Computed values

optB88-vdW+U run on AgSe₂O₅ (P1̄, #2), neutral interstitial copper atom, periodic cell with 32 atoms (remark: doubtful: a label or description may not fit the structure that was computed) finished: net magnetic moment of the simulation cell (spin only) = 0.993 Bohr magnetons, largest on-site spin moment = 0.691 Bohr magnetons
vdW-DF2 run on monoclinic digallium trisulfide (Cc, #9), selenium-for-gallium substitution (site 2 of 2), 8.33% Se doping finished: net magnetic moment of the simulation cell (spin only) = 1 Bohr magnetons, largest on-site spin moment = 0.349 Bohr magnetons
r²SCAN run on aluminum orthoniobate (P2/c, #13), zinc-for-aluminum substitution, on 1 of 8 sublattice sites finished: net magnetic moment of the simulation cell (spin only) = 1 Bohr magnetons, largest on-site spin moment = 0.082 Bohr magnetons
BLYP run on Zr2N2Se (P63/mmc), Si substituting for N, 1 in 16 (remark: doubtful) finished: net magnetic moment of the simulation cell (spin only) = 0.462 Bohr magnetons, largest on-site spin moment = 0.092 Bohr magnetons